According to PBEsol, the band of the scissor of NH2 bonded to Hf and Si (mixed with the scissor of NH2 bonded to Si; 2 modes per cell) at the reacting site after the step N-H* + HfCl4 → N-HfCl3* + HCl on α-cristobalite SiO2(101) slab bearing 4.9 NH2 per square nanometer of surface (1.6 nm² supercell) (remark: such values missed their lab check in r2SCAN+rVV10; one of several forms of this termination; the product may have lower forms) has an ω_harm (intensity-weighted mean) of 1496 cm^-1. According to r2SCAN+rVV10//rev-vdW-DF2, NH2* → NH* + H* on Co/Si-terminated CoSi2(110) (remark: the same calculation in rev-vdW-DF2 missed its lab check) has an activation energy (E_a) relative to the adsorbed reactant state of 1.23 eV. At the scalar-relativistic LDA level, the isolated neutral Cl–Pd diatomic system (zero of energy at infinitely separated atoms, lowest electronic state obtained) (remark: not checked against measurements) shows a pair interaction energy at an interatomic distance of 0.6 Å of 807.9 eV, a pair interaction energy at an interatomic distance of 0.7 Å of 487.4 eV, a pair interaction energy at an interatomic distance of 0.8 Å of 288.6 eV, a pair interaction energy at an interatomic distance of 0.9 Å of 170.7 eV, a pair interaction energy at an interatomic distance of 1 Å of 103.0 eV and a pair interaction energy at an interatomic distance of 1.1 Å of 63.14 eV. According to r2SCAN+rVV10 on rev-vdW-DF2 geometries, an ordered monolayer of the amine C6H7N (R-NH2 → RNH2*, R = phenyl) on pristine Co(0001) (areal density 3.17 nm⁻², 1-molecule supercell) (remark: this kind of calculation missed its lab check; such changes were mostly too negative) has a work function change upon coating of -2.01 eV. At the HSE06 level, substitutional F at the O site in amorphous InGaZnO4 (O site with d(O–Ga) = 1.86 Å, d(O–In) = 2.17 Å and d(O–Zn) = 2.18, 2.19 Å in the defect-free cell, ε_F at CBM, μ = ½E(F2) and ½E(O2)) (remark: a learned potential made the glass; not checked against measurements; one site in one model) shows an E_f (q = +1) of -0.88 eV and an E_f (q = -1) of 0.27 eV. At the PBE0-D3(BJ) on r2SCAN+rVV10 geometries level, one H2 molecule in TiSi2O6 glass (remark: not checked against measurements; a learned potential made the glass; in some cells counted from a lower form of the glass) shows an E_sol (most stable site, vs. free gas, < 0 if bound, median of 5 cells) of -0.17 eV. According to ωB97M-V/SMD//B3LYP-D4 with no outer waters, the aqueous conversion of [Co(NH3)3(H2O)3]²⁺ (octahedral, quartet) to [Co(NH3)3(H2O)2]²⁺ (trigonal bipyramidal, quartet) (stoichiometry completed with H₂O(l)) (remark: not checked against measurements) has a Gibbs energy change under standard-state conditions at 25 °C of 8.3 kJ/mol. According to RPBE//rev-vdW-DF2, the surface reaction CH2C(O)CH2O_ads → CH2C(CH2)O_ads + O_ads on single-crystal Cu(111) has an activation energy (E_a) relative to the adsorbed reactant state of 0.97 eV.